cubic InP in F-43m, manganese on an indium site at an antiphase domain boundary lying on (110), with an in-plane translation away from the ideal structure, q = -1 | HSE06 on r2SCAN geometries (remark: not checked against measurements) | segregation energy at the site closest to the fault plane (negative = bound) 0.400 eV | segregation energy at the lowest-energy site near the fault (negative = bound) -0.060 eV
cubic Al in Fm-3m, Ir_Al at the (111) CTB | r2SCAN (VASP) (remark: not checked against measurements) | segregation energy at the site closest to the fault plane (negative = bound) 0.002 eV | segregation energy at the lowest-energy site near the fault (negative = bound) -0.026 eV
cubic Au in Fm-3m, Pd substituting for Au at an intrinsic stacking fault (ISF) on (111) | RPBE on rescaled r2SCAN geometries (VASP) (remark: not checked against measurements) | segregation energy at the site closest to the fault plane (negative = bound) 0.048 eV | segregation energy at the lowest-energy site near the fault (negative = bound) 0.004 eV
cubic Mo in Im-3m, substitutional Te on the Mo site at the maximum of the generalized stacking fault energy (GSFE) curve for 1/2[1-11] slip on the (110) plane | RPBE on r2SCAN geometries (remark: not checked against measurements; the reference site may not be converged) | segregation energy at the site closest to the fault plane (negative = bound) -0.972 eV
hexagonal Ru in P6<sub>3</sub>/mmc, In replacing Ru at the I<sub>2</sub> fault, (0001) plane, | r2SCAN (remark: not checked against measurements; the reference site may not be converged) | segregation energy at the site closest to the fault plane (negative = bound) -0.831 eV
germanium incorporated at one Al lattice site 2.3 Å beneath the Al-terminated (001) surface of CuAl<sub>2</sub> (θ) | rev-vdW-DF2 (remark: this method missed its lab check on pure metals; reference state: not fully relaxed; reference state: run without spin, though it may be magnetic) | solute segregation energy (zero at the corresponding site 4.7 Å deep, negative where this site is more stable) 0.03 eV
cubic GaP in F-43m, Te substituting for P at an intrinsic stacking fault (ISF) on (111), net charge +1 e | r2SCAN (VASP) (remark: not checked against measurements; uncertain by about 0.005 eV from the potential step across the fault) | dopant segregation energy at the site closest to the fault plane, taken from the side of the polar fault with the lower dopant energy, negative values meaning segregation is favored -0.048 eV
hexagonal AlN in P6<sub>3</sub>mc, C substituting for N at an IDB*-type inversion domain boundary on (10-10), net charge -1 e | r2SCAN (remark: not checked against measurements) | segregation energy at the site closest to the fault plane (negative = bound) 0.068 eV | segregation energy at the lowest-energy site near the fault (negative = bound) -0.036 eV
F_Ni substitutional defect 0.7 Å beneath the Ni-terminated (100) surface of δ-Ni<sub>2</sub>Si, lattice constants ordered b < a < c, fluorine displaced from the site upon relaxation | BEEF-vdW on rescaled rev-vdW-DF2 geometries (remark: the same calculation in rev-vdW-DF2 missed its lab check on pure metals) | solute segregation energy (zero at the corresponding site 3.8 Å deep, negative where this site is more stable) -3.14 eV
cubic BN in F-43m, P substituting for N at an intrinsic stacking fault (ISF) on (111), net charge 0 e | HSE06 on r2SCAN geometries (remark: not checked against measurements) | segregation energy at the site closest to the fault plane (negative = bound) -0.154 eV
hexagonal Ge in P6<sub>3</sub>/mmc, Sn-on-Ge substitutional defect at the (0001)-plane I3 (T2) SF, net charge 0 e | HSE06 on r2SCAN geometries (VASP) (remark: not checked against measurements) | segregation energy at the site closest to the fault plane (negative = bound) 0.010 eV
substitutional O at the Si site 0.3 Å below the Ni/Si-terminated NiSi(111) surface, lattice constants ordered b < a < c, oxygen displaced from the site upon relaxation | BEEF-vdW on rescaled rev-vdW-DF2 geometries (remark: the same calculation in rev-vdW-DF2 missed its lab check on pure metals; reference state: a whole plane shifted sideways, so it may depend on the slab's size) | solute segregation energy (zero at the corresponding site 4.9 Å deep, negative where this site is more stable) -2.70 eV
Cl-substituted NiAl(100) (Al-terminated, one Al → Cl, site depth 2.9 Å) | BEEF-vdW on rescaled rev-vdW-DF2 geometries (remark: the same calculation in rev-vdW-DF2 missed its lab check on pure metals; run without spin, though it may be magnetic) | solute segregation energy (zero at the corresponding site 5.7 Å deep, negative where this site is more stable) -0.44 eV
cubic Rh in Fm-3m, N interstitial at the (111) coherent twin boundary | PBEsol on r2SCAN geometries (remark: not checked against measurements) | E<sub>seg</sub> at the most favorable fault site, negative for attraction to the fault 0.064 eV | segregation energy at the lowest-energy site near the fault (negative = bound) 0.012 eV
hexagonal Os in P6<sub>3</sub>/mmc, Cd replacing Os at the I<sub>2</sub> fault, (0001) plane, | PBEsol on r2SCAN geometries (remark: not checked against measurements; the reference site may not be converged) | segregation energy at the site closest to the fault plane (negative = bound) -0.877 eV
cubic Ag in Fm-3m, substitutional In on the Ag site at the maximum of the generalized stacking fault energy (GSFE) curve for 1/6[11-2] slip on the (111) plane | RPBE on r2SCAN geometries (remark: not checked against measurements) | segregation energy at the site closest to the fault plane (negative = bound) -0.023 eV
cubic GaAs in F-43m, Sn_Ga at the (111) CTB, rotational twin, charge state +1 | HSE06 on r2SCAN geometries (VASP) (remark: not checked against measurements; uncertain by about 0.005 eV from the potential step across the fault) | dopant segregation energy at the site closest to the fault plane, taken from the side of the polar fault with the lower dopant energy, negative values meaning segregation is favored -0.023 eV
cubic RuAl in Pm-3m, molybdenum on a ruthenium site at an antiphase domain boundary lying on (112), 1/2[11-1] translation, with the structure then moved off ideal parallel to the fault plane | r2SCAN (remark: not checked against measurements) | segregation energy at the site closest to the fault plane (negative = bound) -1.047 eV
cubic AlP in F-43m, Ti substituting for Al at an intrinsic stacking fault (ISF) on (111), net charge +1 e | PBEsol on rescaled r2SCAN geometries (VASP) (remark: not checked against measurements; uncertain by about 0.005 eV from the potential step across the fault) | dopant segregation energy at the site closest to the fault plane, taken from the side of the polar fault with the lower dopant energy, negative values meaning segregation is favored 0.007 eV | minimum segregation energy over sites near the planar fault, for the side of the polar fault on which the defect has the lower energy, negative if bound to the fault -0.004 eV
hexagonal GaN in P6<sub>3</sub>mc, Fe_Ga at the (11-20) prismatic stacking fault, fault vector 1/2[1-101], defect charge q = 0 | r2SCAN (remark: not checked against measurements) | segregation energy at the site closest to the fault plane (negative = bound) -0.126 eV
hexagonal InN in P6<sub>3</sub>mc, C replacing In at the I<sub>2</sub> fault, (0001) plane,, net charge +1 e | r2SCAN (remark: not checked against measurements) | dopant segregation energy at the site closest to the fault plane, taken from the side of the polar fault with the lower dopant energy, negative values meaning segregation is favored 0.292 eV | minimum segregation energy over sites near the planar fault, for the side of the polar fault on which the defect has the lower energy, negative if bound to the fault -0.006 eV
hexagonal Re in P6<sub>3</sub>/mmc, Sn replacing Re at the I<sub>2</sub> fault, (0001) plane, | RPBE on r2SCAN geometries (remark: not checked against measurements; the reference site may not be converged) | segregation energy at the site closest to the fault plane (negative = bound) -0.066 eV | segregation energy at the lowest-energy site near the fault (negative = bound) -0.093 eV
cubic Cu in Fm-3m, substitutional Hf on the Cu site at the maximum of the generalized stacking fault energy (GSFE) curve for 1/2[1-10] slip on the (110) plane | r2SCAN (remark: not checked against measurements; the reference site may not be converged) | segregation energy at the site closest to the fault plane (negative = bound) -0.244 eV | segregation energy at the lowest-energy site near the fault (negative = bound) -0.255 eV
Sn in place of one Si atom 1.5 Å below the Si-terminated IrSi(011) surface, axes b < a < c | rev-vdW-DF2 (remark: this method missed its lab check on pure metals; metastable, as the impurity lies lower away from the site; reference state: a whole plane shifted sideways, so it may depend on the slab's size) | solute segregation energy (zero at the corresponding site 4.5 Å deep, negative where this site is more stable) 0.17 eV
cubic C in Fd-3m, Sb_C at the (111) CTB, net charge +1 e | PBEsol on r2SCAN geometries (remark: not checked against measurements) | segregation energy at the site closest to the fault plane (negative = bound) -0.444 eV
cubic CdTe in F-43m, sodium interstitial at an intrinsic-type stacking fault with (111) fault plane, net charge +1 e | r2SCAN (remark: not checked against measurements) | minimum segregation energy over sites in the planar fault, for the side of the polar fault on which the defect has the lower energy, negative if bound to the fault -0.162 eV
cubic AlAs in F-43m, Sb substituting for As at an intrinsic stacking fault (ISF) on (111), net charge 0 e | PBEsol on r2SCAN geometries (remark: not checked against measurements) | segregation energy at the site closest to the fault plane (negative = bound) -0.015 eV
orthorhombic TiSi<sub>2</sub> in Fddd, cobalt on the titanium sublattice at the (001) stacking fault, displacement vector 1/4[110], lattice parameters b < a < c | RPBE on r2SCAN geometries (remark: not checked against measurements) | segregation energy at the site closest to the fault plane (negative = bound) -0.102 eV | segregation energy at the lowest-energy site near the fault (negative = bound) -0.136 eV
cubic ZnTe in F-43m, Ag substituting for Zn at an intrinsic stacking fault (ISF) on (111), net charge -1 e | r2SCAN (remark: not checked against measurements) | dopant segregation energy at the site closest to the fault plane, taken from the side of the polar fault with the lower dopant energy, negative values meaning segregation is favored 0.000 eV
Al3Sc in Pm-3m, Sc vacancy at the antiphase boundary on (111), with a shift of 1/2[1-10] | r2SCAN (VASP) (remark: not checked against measurements) | segregation energy at the site closest to the fault plane (negative = bound) 0.003 eV
cubic Ir in Fm-3m, Sn_Ir at the (111) CTB | r2SCAN (remark: not checked against measurements) | segregation energy at the site closest to the fault plane (negative = bound) -0.102 eV | segregation energy at the lowest-energy site near the fault (negative = bound) -0.111 eV
hexagonal ZnO in P6<sub>3</sub>mc, Ca replacing Zn at the I<sub>2</sub> fault, (0001) plane,, net charge 0 e | HSE06 on r2SCAN geometries (remark: not checked against measurements) | segregation energy at the site closest to the fault plane (negative = bound) 0.013 eV | segregation energy at the lowest-energy site near the fault (negative = bound) -0.015 eV